With PET-OMAD-S (machine-learned potential), we obtain for Sr3As2P [P-62m] an elastic tensor component C44 of 30.26 GPa, a Γ-point frequency of the computational cell's topmost phonon branch of 388.0 cm⁻¹, a Poisson's ratio (Hill) of 0.258, a longitudinal wave velocity of the polycrystalline aggregate of 4.222 km/s, a S-wave velocity of the polycrystalline material of 2.412 km/s and an elastic Debye temperature θD of 259.7 K. With DFT (r2SCAN), we obtain for ScGa4N5 [I4/m] a volume of 10 Å³/atom. With PET-OMAD-S (machine-learned potential), we obtain for NiAu2Zn [P4/mmm] (remark: without LO-TO splitting) an ω_max(Γ) of 201 cm⁻¹. Calculations on SnSi3S8 [P-4] with DFT (PBEsol) yield an electron effective mass of 0.66 mₑ. With hybrid DFT (HSE06), we obtain for TlAlPAs [Cc] a calculated smallest direct gap of 1.138 eV. Calculations on Ba2ZnCd3Al2Si2 [C2] with DFT (PBEsol) yield a volume of 23 Å³/atom. Calculations on NaCa2AsO [P4/mmm] with hybrid DFT (HSE06) yield a ρ_calc of 3.302 g/cm3, a mean nearest-neighbour distance of 2.473 Å, a unit cell dimension a of 4.680 Å, a cell length c of 4.455 Å and a mean distance between the arsenic site and the 12 closest atoms of 3.257 Å. With HISS+SOC, we obtain for BaMgZnAl [F-43m] (under 1.5 GPa) a lowest optical phonon frequency at Γ (imaginary shown as negative) of 96.75 cm⁻¹. With DFT (PBEsol), we obtain for Li2MgBr3Cl [Amm2] a one-third of the trace of the high-frequency dielectric tensor of 3.334 and a directionally averaged long-wavelength refractive index of 1.826. With DFT (r2SCAN), we obtain for LiMgSeI [R3m] a calculated band gap Eg of 3.7 eV. With MACE-MPA-0 (machine-learned potential), we obtain for RhPdZnGa [F-43m] (remark: without LO-TO splitting) an ω_max(Γ) of 171 cm⁻¹. Calculations on In3Ga5N8 [P3m1] with DFT (PBEsol) yield an electron effective mass of 0.07 mₑ. With rSCAN, we obtain for Mo4Al3 [I4/mmm] a calculated band gap Eg of 0.0 eV. With AM05, we obtain for eta-AuSn4 [Ccce] a DOS within ~0.2 eV of EF of 0.444 states/eV per atom. With PET-MAD-S 1.6 (machine-learned potential), we obtain for LiCuAl2Se4 [I-4] a Voigt–Reuss–Hill shear modulus of 24.63 GPa, a Hill Young's modulus EH of 63.69 GPa, an elastic tensor component C11 of 71.45 GPa, an elastic tensor component C12 of 38.74 GPa, an elastic tensor component C13 of 42.25 GPa and an elastic tensor component C33 of 72.86 GPa. Calculations on AgCd2AlTe4 [I-42m] with DFT (PBEsol) (remark: without LO-TO splitting) yield an ω_max(Γ) of 296 cm⁻¹.